rev-vdW-DF2 predicts that TiCl adsorbed on an aluminum-terminated Al3Ti(110) slab precovered with 10.7 carbon atoms per nm² (periodic surface cell of 1.4 square nanometres) (remark: the surface itself rearranges; an adsorbed state may be short-lived; the layer has a lower arrangement that the search missed; may include a further rebuilding of the surface) has a smallest bond length between Ti of the adsorbate and Al of the surface of 2.65 Å, a minimum Ti-Ti bond length between adsorbate and surface of 2.86 Å, a smallest bond length between Cl of the adsorbate and Al of the surface of 2.33 Å and a d_Ti–Cl of the adsorbed species of 2.59 Å.
rev-vdW-DF2 gives TiF4 adsorbed on Al-terminated γ-TiAl(110) precovered with 6.6 C2H5 per nm² (periodic surface cell of 1.37 square nanometres) (remark: the surface itself rearranges; the layer rearranges into a higher form than its reference, and a lower one may exist; may include a further rebuilding of the surface) a smallest bond length between Ti of the adsorbate and Al of the surface of 2.74 Å, a minimum Ti-Ti bond length between adsorbate and surface of 2.98 Å, a smallest bond length between F of the adsorbate and Al of the surface of 1.81 Å and a maximum Ti-F bond length within the adsorbate of 2.10 Å.